DFT results

ordered ZrGa₀.₇₅Al₀.₂₅ [Pmm2] by r²SCAN -> avg. Bader vol. (Zr) 16.8 Å^3, avg. Bader vol. (Ga) 23.1 Å^3, avg. Bader vol. (Al) 18.8 Å^3
La2Cu3Ga [Fmmm] by r²SCAN -> avg. Bader vol. (La) 23.2 Å^3, avg. Bader vol. (Cu) 20.1 Å^3, avg. Bader vol. (Ga) 23.1 Å^3
rock-salt lanthanum monosulphide by r2SCAN+rVV10 -> avg. Bader vol. (La) 22.6 Å^3, avg. Bader vol. (S) 27.9 Å^3
Ag₂ZnAlSe₄ [I4̄] by r2SCAN+rVV10 -> avg. Bader vol. (Ag) 22.5 Å^3, avg. Bader vol. (Zn) 14.5 Å^3, avg. Bader vol. (Al) 6.3 Å^3, avg. Bader vol. (Se) 31.7 Å^3
Ni₄Cu [I4/m] by r²SCAN -> avg. Bader vol. (Ni) 10.7 Å^3, avg. Bader vol. (Cu) 10.5 Å^3
Ba₃VO₅ [P4/ncc] by r2SCAN+U -> avg. Bader vol. (Ba) 23.6 Å^3, avg. Bader vol. (V) 8.3 Å^3, avg. Bader vol. (O) 15.9 Å^3
Cs2BaTlSb2 [Pmc21] by r2SCAN+rVV10 -> avg. Bader vol. (Cs) 39.0 Å^3, avg. Bader vol. (Ba) 30.6 Å^3, avg. Bader vol. (Tl) 33.7 Å^3, avg. Bader vol. (Sb) 50.8 Å^3
Mg₇In₃ [C2/m] by r²SCAN -> avg. Bader vol. (Mg) 10.4 Å^3, avg. Bader vol. (In) 50.2 Å^3
ScNbC2 [P63/mmc] by r²SCAN -> avg. Bader vol. (Sc) 9.0 Å^3, avg. Bader vol. (Nb) 11.5 Å^3, avg. Bader vol. (C) 13.3 Å^3
La₄Rh₂In₅ [P2/m] by r²SCAN -> avg. Bader vol. (La) 23.6 Å^3, avg. Bader vol. (Rh) 24.0 Å^3, avg. Bader vol. (In) 31.4 Å^3
Cu₂Cd₃Cl₈ [C2/m] by r2SCAN+rVV10 -> avg. Bader vol. (Cu) 14.1 Å^3, avg. Bader vol. (Cd) 15.7 Å^3, avg. Bader vol. (Cl) 27.3 Å^3
scheelite thorium orthogermanate by r²SCAN -> avg. Bader vol. (Th) 16.8 Å^3, avg. Bader vol. (Ge) 7.3 Å^3, avg. Bader vol. (O) 13.1 Å^3